Calculated properties

compound, case, functional, remark, result
the aqueous cleavage of the Zr-N bond of Zr(OH)3-NHZr(OH)3 (a cluster model of the oxidised surface of a nitride of Zr) by HCl, "3 further explicit waters, etchant at 1 mol/L, its parts already together, a path on which the metal first binds the new group", LC-ωPBE-D3(BJ)/SMD//B3LYP-D4, "this method missed its lab check; rough, as its top isn't a saddle; the metal has fewer neighbors than in many solids, so may react far more easily than its film; the metal may hold too few waters; ωB97M-V's barriers on metals are below measured ones; forms with a further bridge, which can be much lower, were left out", "Gibbs energy barrier at 25 °C (largest rise from the reactants or any minimum reached first) 68.2 kJ/mol; log10 of the Eyring rate per bond in s⁻¹ (25 °C, 1 mol/L of preassociated etchant) 0.8"
cleavage of the Ga–As bond by HF in water for the Ga(OH)₂(H₂O)-AsH₂ cluster model of GaAs, "extra explicit waters: 3, etchant: 1 M, path: new group binds to the metal first", DLPNO-CCSD(T)/CBS//B3LYP-D4 plus ωB97M-V/SMD solvation, "this method missed its lab check; the metal has fewer neighbors than in many solids, so may react far more easily than its film; the metal may hold too few waters; ωB97M-V's barriers on metals are below measured ones", "Gibbs energy barrier at 25 °C (largest rise from the reactants or any minimum reached first) 86.6 kJ/mol; log10 of the Eyring rate per bond in s⁻¹ (25 °C, 1 mol/L of etchant) -2.4"
aqueous cleavage of the Si-O bond of Si(CH2CH2CF3)(OH)2-OSiH3 (a cluster model of a low-k film or a silane's monolayer) by F⁻, "1 M etchant, 3 more waters treated explicitly, associative channel", LC-ωPBE-D3(BJ)/SMD//B3LYP-D4, this method missed its lab check, "Gibbs energy barrier at 25 °C (largest rise from the reactants or any minimum reached first) 76.2 kJ/mol; log10 of the Eyring rate per bond in s⁻¹ (25 °C, 1 mol/L of etchant) -0.6"
the aqueous oxidation of the Ge-H bond of GeH(SiH3)2-H (a cluster model of SiGe) by H2O2, "3 further explicit waters, etchant at 1 mol/L, one-step oxidation", ωB97M-V/SMD//B3LYP-D4, "this method missed its lab check; B3LYP-D4 and ωB97M-V disagree, so the saddle may be misplaced; probably too high, as this functional overestimates saddles with a long O-O bond; ωB97M-V's barriers for Ge and SiGe are far above those from measured etch rates", "Gibbs energy barrier at 25 °C (largest rise from the reactants or any minimum reached first) 163.7 kJ/mol; log10 of the Eyring rate per bond in s⁻¹ (25 °C, 1 mol/L of etchant) -15.9; log10 of the second-order Eyring rate constant per bond in L mol⁻¹ s⁻¹ (25 °C, dilute limit) -15.9"
Si-Si scission by HF₂⁻(aq) (Si model cluster: SiH₂(OH)-SiH₂OH), "plus 3 explicit H2O, etchant conc. 1 M, proceeding associatively on a path other than the lowest found", r2SCAN-D4/SMD//B3LYP-D4, this method missed its lab check, Gibbs energy barrier at 25 °C (largest rise from the reactants or any minimum reached first) 71.3 kJ/mol
aqueous cleavage of the Si-O bond of SiF2-O in the ring SiF2O(SiH2O)3 (a cluster model of SiO2) by water, "associative mechanism in pure water, 3 extra explicit H2O, alternative to the lowest-energy path found", ωB97M-V/SMD//B3LYP-D4, this method missed its lab check, Gibbs energy barrier at 25 °C (largest rise from the reactants or any minimum reached first) 46.6 kJ/mol
"Si–F bond-breaking reaction of Si(SiH₃)₃–F, a cluster model for Si following halogen-based etching, with OH⁻(aq)", "1 M etchant, 6 more waters treated explicitly, associative channel", ωB97M-V/SMD//B3LYP-D4, "this method missed its lab check; rough, as its top isn't a saddle", "Gibbs energy barrier at 25 °C (largest rise from the reactants or any minimum reached first) 20.4 kJ/mol; log10 of the Eyring rate per bond in s⁻¹ (25 °C, 1 mol/L of etchant) 9.2"
the aqueous cleavage of the Ge-Ge bond of GeF3-GeH3 (a cluster model of germanium) by water, "3 further explicit waters, in pure water, an alternative to the lowest path found, associative path", r2SCAN-D4/SMD//B3LYP-D4, this method missed its lab check; ωB97M-V's barriers for Ge and SiGe are far above those from measured etch rates, Gibbs energy barrier at 25 °C (largest rise from the reactants or any minimum reached first) 165.1 kJ/mol
F⁻ attack on Si(OH)₃-CH₂SiH₃ (a cluster representing SiC or SiCO) with Si–C cleavage in water, "1 M etchant, 4 more waters treated explicitly, associative channel", ωB97M-V/C-PCM//B3LYP-D4, this method missed its lab check, "Gibbs energy barrier at 25 °C (largest rise from the reactants or any minimum reached first) 128.3 kJ/mol; log10 of the Eyring rate per bond in s⁻¹ (25 °C, 1 mol/L of etchant) -9.7"
aqueous cleavage of the Ti-N bond of Ti(NH2)3-NHTi(NH2)3 (a cluster model of a nitrogen-rich nitride of Ti) by HF, "extra explicit waters: 3, etchant: 1 M, path: new group binds to the metal first", r2SCAN-D4/SMD//B3LYP-D4, "this method missed its lab check; the metal has fewer neighbors than in many solids, so may react far more easily than its film; the metal may hold too few waters; ωB97M-V's barriers on metals are below measured ones; forms with a further bridge, which can be much lower, were left out", "Gibbs energy barrier at 25 °C (largest rise from the reactants or any minimum reached first, even off the path) 39.5 kJ/mol; log10 of the Eyring rate per bond in s⁻¹ (25 °C, 1 mol/L of etchant) 5.9"
aqueous-phase oxidation of SiH₂(OH)-GeH₃ (a cluster representing SiGe) at the Si-Ge bond by the HO₂⁻ ion, "3 extra explicit H2O, [etchant] = 1 M, multistep oxidation pathway", ωB97M-V/C-PCM//B3LYP-D4, this method missed its lab check; ωB97M-V's barriers for Ge and SiGe are far above those from measured etch rates, "Gibbs energy barrier at 25 °C (largest rise from the reactants or any minimum reached first) 31.1 kJ/mol; log10 of the Eyring rate per bond in s⁻¹ (25 °C, 1 mol/L of etchant) 7.3"
the aqueous cleavage of the Sn-N bond of Sn(OH)3-NHSn(OH)3 (a cluster model of the oxidised surface of a nitride of Sn) by water, "3 further explicit waters, in pure water, hydrolysis", LC-ωPBE-D3(BJ)/SMD//B3LYP-D4, "this method missed its lab check; the metal has fewer neighbors than in many solids, so may react far more easily than its film; the metal may hold too few waters; ωB97M-V's barriers on metals are below measured ones; forms with a further bridge, which can be much lower, were left out", "Gibbs energy barrier at 25 °C (largest rise from the reactants or any minimum reached first) 53.1 kJ/mol; log10 of the Eyring rate per bond in s⁻¹ (25 °C, in pure water) 3.5"
Ge–Si bond cleavage in Ge(SiH₃)F₂-SiH₃ (a cluster model of SiGe) by F⁻ in aqueous solution, "plus 3 explicit H2O, etchant conc. 1 M, proceeding associatively on a path other than the lowest found", ωB97M-V/C-PCM//B3LYP-D4, "this method missed its lab check; rough, as a constrained structure stands in for a saddle; ωB97M-V's barriers for Ge and SiGe are far above those from measured etch rates", Gibbs energy barrier at 25 °C (largest rise from the reactants or any minimum reached first) 123.7 kJ/mol
the aqueous cleavage of the Si-F bond of Si(OH)3-F by water (helped by NH4⁺), "3 further explicit waters, etchant at 1 mol/L, associative path", ωB97M-V/SMD//B3LYP-D4, this method missed its lab check, "Gibbs energy barrier at 25 °C (largest rise from the reactants or any minimum reached first) 75.3 kJ/mol; log10 of the Eyring rate per bond in s⁻¹ (25 °C, 1 mol/L of etchant) -0.4; log10 of the second-order Eyring rate constant per bond in L mol⁻¹ s⁻¹ (25 °C, dilute limit) -0.4"
reaction of the OH⁻ ion with Si(GeH₃)₂F-H (a cluster model of SiGe) in water that breaks the Si-H bond, "1 M etchant, 3 more waters treated explicitly, associative channel", ωB97M-V/C-PCM//B3LYP-D4, this method missed its lab check, "Gibbs energy barrier at 25 °C (largest rise from the reactants or any minimum reached first) 57.9 kJ/mol; log10 of the Eyring rate per bond in s⁻¹ (25 °C, 1 mol/L of etchant) 2.6"
aqueous cleavage of the Si-Si bond of SiF-Si under the dimer of a nine-atom cage cut from Si(100) and capped with H (a cluster model of silicon) by HF, "plus 3 explicit H2O, etchant conc. 1 M, proceeding associatively on a path other than the lowest found", r2SCAN-D4/SMD//B3LYP-D4, this method missed its lab check; the vibrations don't confirm a saddle, Gibbs energy barrier at 25 °C (largest rise from the reactants or any minimum reached first) 83.7 kJ/mol